1. cubic La₃Mg₅ in No. 229: DFT-r2SCAN partial DOS of La 5d states at EF per eV and La atom 1.48, partial DOS of La 4f states at EF per eV and La atom 0.16
2. hexagonal Ti₆Sn₂Sb in No. 189: DFT-r2SCAN partial DOS of Ti 3d states at EF per eV and Ti atom 0.64, partial DOS of Sn 5s states at EF per eV and Sn atom 0.002, partial DOS of Sn 5p states at EF per eV and Sn atom 0.086, partial DOS of Sb 5s states at EF per eV and Sb atom 0.005, partial DOS of Sb 5p states at EF per eV and Sb atom 0.014
3. monoclinic NbVWMo₂ in No. 11: DFT-r2SCAN partial DOS of Nb 4d states at EF per eV and Nb atom 0.39, partial DOS of V 3d states at EF per eV and V atom 0.71, partial DOS of W 5d states at EF per eV and W atom 0.32, partial DOS of Mo 4d states at EF per eV and Mo atom 0.34
4. hexagonal CoPd₂Pt₆ in No. 187: DFT-r2SCAN partial DOS of Co 3d states at EF per eV and Co atom 1.17, partial DOS of Pd 4d states at EF per eV and Pd atom 1.38, partial DOS of Pt 5d states at EF per eV and Pt atom 0.90
5. hexagonal CaCu₂Ga₃ in No. 191: DFT-r2SCAN partial DOS of Ca 3d states at EF per eV and Ca atom 0.26, partial DOS of Cu 3d states at EF per eV and Cu atom 0.079, partial DOS of Ga 4s states at EF per eV and Ga atom 0.049, partial DOS of Ga 4p states at EF per eV and Ga atom 0.25
6. monoclinic HfTaNiP in No. 11: DFT-r2SCAN partial DOS of Hf 5d states at EF per eV and Hf atom 0.71, partial DOS of Ta 5d states at EF per eV and Ta atom 0.93, partial DOS of Ni 3d states at EF per eV and Ni atom 0.60, partial DOS of P 3p states at EF per eV and P atom 0.087
7. monoclinic Ba₂GaSi in No. 11: DFT-r2SCAN partial DOS of Ba 5d states at EF per eV and Ba atom 0.55, partial DOS of Ga 4s states at EF per eV and Ga atom 0.010, partial DOS of Ga 4p states at EF per eV and Ga atom 0.59, partial DOS of Si 3p states at EF per eV and Si atom 0.19
8. tetragonal Ni₃Zn in No. 139: DFT-r2SCAN partial DOS of Ni 3d states at EF per eV and Ni atom 0.88, partial DOS of Zn 3d states at EF per eV and Zn atom 0.014